DFT results

Experimentally, MgSO4 (orthorhombic) has a formation enthalpy of -1284.9 kJ/mol (298 K). tetragonal magnesium sulfate (space group I-4) was studied in PBE, where its E_f equals -1.91 eV atom⁻¹.

Within PBE, VPt8 (space group I4/mmm) is found to have an E_f of -0.28 eV atom⁻¹.

triclinic Pb₃Tl₄P₄S₁₅ (space group P1) was studied in r2SCAN, where its E_f equals -0.49 eV atom⁻¹.

monoclinic AlLi₃SiO₅ (space group Cm) was studied in r2SCAN, where its E_f equals -2.73 eV atom⁻¹.

Li2NiFeO4 (space group P2/m) was studied in HSE06, where its E_f equals -1.69 eV atom⁻¹.

monoclinic Ga₂BaAs₂ (space group P2₁/c) was studied in r2SCAN+rVV10, where its E_f equals -0.81 eV atom⁻¹.

As measured, Na2ZrCl6 (P-3m1) has a formation enthalpy of -1835 kJ/mol (298 K). Na2ZrCl6 (space group Pnnm) was studied in r2SCAN, where its E_f equals -2.13 eV atom⁻¹.

orthorhombic NiY₂Si₂ (space group Amm2) was studied in r2SCAN, where its E_f equals -0.83 eV atom⁻¹.

Within PBE, tetragonal LiSiBO₄ (space group I-4) is found to have an E_f of -2.50 eV atom⁻¹.

Within r2SCAN, rhombohedral TcFe₂ZnO₆ (space group R3) is found to have an E_f of -1.63 eV atom⁻¹.

orthorhombic GaMnY (space group Amm2) was studied in r2SCAN, where its E_f equals -0.52 eV atom⁻¹.

Within r2SCAN, LaTi2PtAl5 (space group P4mm) is found to have an E_f of -0.67 eV atom⁻¹.

Within r2SCAN, rhombohedral GaAgTl₂F₆ (space group R3) is found to have an E_f of -2.18 eV atom⁻¹.

Within r2SCAN, tetragonal GaReSi (space group P4/mmm) is found to have an E_f of -0.22 eV atom⁻¹.

Experimentally, SnWO4 (phase not stated) has a formation enthalpy of -1163 kJ/mol, or -2.009 eV/atom (298 K). tetragonal tin tungstate (space group I4₁/amd) was studied in r2SCAN, where its E_f equals -1.90 eV atom⁻¹.

Within PBE, tetragonal Re₃S₂I₂Br₃ (space group I4) is found to have an E_f of -0.45 eV atom⁻¹.

Within PBE, tetragonal Al₃La₄O₁₀ (space group I4/mmm) is found to have an E_f of -3.19 eV atom⁻¹.

tetragonal Ni₂BaSb₂ (space group P4/nmm) was studied in r2SCAN, where its E_f equals -0.56 eV atom⁻¹.

cubic VNbCs₂N₄ (space group F-43m) was studied in PBE, where its E_f equals -0.78 eV atom⁻¹.

rhombohedral Al₄Os₃Ru₂Ti (space group R-3m) was studied in r2SCAN, where its E_f equals -0.63 eV atom⁻¹.

tetragonal TlMn₂P₂ (space group I4/mmm) was studied in r2SCAN, where its E_f equals -0.36 eV atom⁻¹.

Within r2SCAN+rVV10, monoclinic ReGaBeO₆ (space group P2₁) is found to have an E_f of -2.06 eV atom⁻¹.

Within r2SCAN, trigonal BeFeK₂H₆ (space group P-3m1) is found to have an E_f of -0.32 eV atom⁻¹.

monoclinic CoGeF₈ (space group P2₁/c) was studied in r2SCAN+U, where its E_f equals -2.13 eV atom⁻¹.

rhombohedral GaPoI (space group R3m) was studied in r2SCAN+rVV10, where its E_f equals -0.37 eV atom⁻¹.

Within r2SCAN0, NeCs2SiF6 (space group Fm-3m) is found to have an E_f of -3.17 eV atom⁻¹.

orthorhombic Eu₂LaF₇ (space group Imm2) was studied in r2SCAN, where its E_f equals -4.22 eV atom⁻¹.

hexagonal PbCuPr (space group P6₃/mmc) was studied in r2SCAN, where its E_f equals -0.49 eV atom⁻¹.

Measurements on KNO2 (Cm) find a formation enthalpy of -370.2 kJ/mol (monoclinic, 298 K). monoclinic potassium nitrite (space group Cm) was studied in HSE06, where its E_f equals -0.91 eV atom⁻¹.

monoclinic ReNF (space group P2₁/c) was studied in r2SCAN, where its E_f equals -0.97 eV atom⁻¹.

Mg4Fe7Ge6 (space group Im-3m) was studied in PBE, where its E_f equals -0.09 eV atom⁻¹.

GdPd2P2 (space group I4/mmm) was studied in r2SCAN, where its E_f equals -1.02 eV atom⁻¹.